r2SCAN+D3(BJ) run on trigonal ZrPt₂Se₆ [P3̄m1], under an applied pressure of 8 GPa finished: DOS near EF (about ±0.2 eV) = 0.141 states/eV per atom
LDA run on rhombohedral ThOHF [R3̄m] finished: formation energy = -3.02 eV per atom
HSE06+BSE run on rhombohedral K₂BaSrI₆ [R3], biaxial ε∥ = -1%, (0001) plane finished: index of refraction n at a wavelength of 589 nm accounting for electron-hole attraction = 2.001
MACE-MPA-0 (machine-learned potential) run on trigonal CaBiAsO₆ [P312] finished: transverse elastic wave velocity in the polycrystal = 2.888 km/s, θD from the mean sound velocity = 402.1 K
r2SCAN+rVV10 run on cubic MnPd₂Ga [Fm3̄m] finished: V/N = 14.4 Å3/atom
r²SCAN run on orthorhombic MgCd₃SeTe₃ [Pmm2], +2% [010] uniaxial strain finished: ε(0) = 9.8
PBEsol run on orthorhombic LiCaZn₄Ga₂Al₂ [C222] finished: formation energy = -0.17 eV per atom
r²SCAN run on monoclinic Ga₃AlPN₃ [Pm], +0.8% [100] uniaxial strain (remark: without LO-TO splitting) finished: highest-frequency Γ mode without LO–TO splitting = 633 cm⁻¹
PBEsol run on CaGeAs2 [I-42d] (remark: doubtful: the cell is unstable against strain in DFT) finished: C11 = 110.8 GPa, C12 = 47.30 GPa, C13 = 32.60 GPa, C33 = 34.10 GPa, C44 = 9.57 GPa
PBEsol+D3(BJ)+SOC run on tetragonal Ba₂SrZn [P4mm] finished: DOS near EF (about ±0.2 eV) = 1.245 states/eV per atom, Fermi velocity averaged over the Fermi surface = 3.060 10⁵ m/s
MACE-MPA-0 (machine-learned potential) run on tetragonal Be₂Hg₂ZnS₅ [I4̄m2] finished: min. optical phonon freq. at Γ (imag. as negative) = 28.08 cm⁻¹
rMGGAC run on Zr2SSeTe2 [P3m1], -3% biaxial strain in the (0001) plane, other dimensions held finished: DOS near EF (about ±0.2 eV) = 0.175 states/eV per atom
r²SCAN run on monoclinic TaVW₂ [P2/m] finished: room-temperature resistivity = 9.6 μΩ cm
PBEsol run on monoclinic Ag₂B₂Te₃Se [C2] finished: transverse elastic wave velocity in the polycrystal = 1.889 km/s, θD from the mean sound velocity = 225.1 K
optB88-vdW run on tetragonal LiCuAl₂Se₄ [I4̄] (remark: without LO-TO splitting) finished: highest-frequency Γ mode without LO–TO splitting = 379 cm⁻¹
LDA run on monoclinic RbKSb₂S₄ [C2] finished: effective mass of electrons = 0.58 m₀